Calculations on a surface Ga atom (bonded to 3 O, and to Co of the adsorbate; 1.9 Å below the adsorbate-free surface's top heavy atom) beside intact adsorbed CoCp(CO)2 on bare a-InGaZnO4 surface (areal coverage of 0.86 per square nanometer) with PBEsol ΔSCF on r2SCAN+rVV10 geometries (remark: its lab check passed, but had no case like this; one small patch, and a learned potential made the glass; its calibration, in a metal, may not carry over; a bond of the surface opens) yield a BE(Ga 2p3/2) relative to E_vac of the surface prior to adsorption (single-line experimental calibration) of 1122.38 eV.